DFT results

Fe4Ni in C2/m, no. 12 / MACE-MPA-0 (machine-learned potential) / Hill-averaged shear modulus GH: 75.93 GPa / polycrystalline Young's modulus (Hill): 200.0 GPa
Mg4ZrSnO8 in P2/m, no. 10, Bi_Mg (site 2 of 2), doped with 25% bismuth / r2SCAN / unit-cell parameter a: 5.475 angstrom / b-axis length: 3.117 angstrom / lattice parameter c: 10.40 angstrom / mean dopant–neighbour distance over the 6 closest atoms: 2.688 angstrom / ΔV_atom/V_atom: 12.12 %